| formula | case | theory | remark | fraction of the band's vibrational character from the assigned motion [%] |
|---|---|---|---|---|
| SiO2(101) (α-cristobalite, 4.9 single silanols/nm²) | band of the torsion of OH bonded to Hf (the higher in wavenumber of 2 such; one mode per cell) at the reacting site after the step O-Hf(C5H5)(NMe2)(OH)* + H2O → O-Hf(C5H5)(OH)2* + HNMe2 (earlier: HfCp(NMe2)3 binds at O-H and loses NMe2 as HNMe2, then H2O replaces the grafted group's NMe2 with OH, releasing HNMe2), 1.6 nm² cell | r2SCAN+rVV10 | the product may have lower forms; less sure, as it couples to atoms that were held | 77 |
| (-111) facet of monoclinic HfO2 hydroxylated to 2.3 terminal and 2.3 bridging OH sites per nm² | band of the bend of OH bonded to Hf and Mo (mixed with the Hf-O stretch of OH bonded to Hf and Mo; the lower in wavenumber of 2 such; one mode per cell) at the reacting site after the step O-MoF5* + H2O → O-MoF4(OH)* + HF (earlier: MoF6 binds at O-H and loses F as HF), 1.3 nm² cell | r2SCAN+rVV10 | other bonds also changed, which the equation doesn't show; the product may have lower forms; less sure, as it couples to atoms that were held | 31 |
| Mo(110), with half a layer of O in threefold hollows (2×1) | band of the up-and-down vibration of H bonded to three Mo (mixed with the in-plane vibration of H bonded to three Mo; 2 modes per cell) at the reacting site after the step H2 → H* + H* (H2 dissociates at a bond to H), 1.1 nm² cell | r2SCAN+rVV10 | the product may have lower forms | 57 |